crystal & case & method & remark & segregation energy from a substitutional site in bulk Mo (negative if bound) [eV] \\
\hline
Sn solute at the Σ19 (116)/[1-10] symmetrical tilt grain boundary of bcc Mo & substituting for Mo 1.1 Å from the boundary plane, one solute atom per 0.61 nm² & r2SCAN meta-GGA & this method missed its lab check & -0.56 \\